compound, method, remark, calculated Tauc gap energy E_T [eV], optical constant n at 633 nm
Hf0.78Si0.17Zr0.05O2 glass, r2SCAN with HSE06's shift, a learned potential made the glass, 5.56, 1.993
Zr0.63Al0.27Hf0.1O0.75N0.75 glass, r2SCAN with HSE06's shift, a learned potential made the glass, 3.17, 2.452